DFT results

The band of the Si-O stretch of OH bonded to Si (mixed with the bend of OH bonded to Si; motion of the slab's own bonds; 8 modes per cell) at the reacting site before the step O-H* + HfI4 → O-HfI3* + HI on (101)-oriented alpha-cristobalite SiO2 with 4.9 Q3 Si-OH surface sites per nm² (1.6 nm² cell) was studied in rev-vdW-DF2 (remark: such values missed their lab check in r2SCAN+rVV10), where its intensity-weighted mean harmonic frequency equals 898 cm^-1.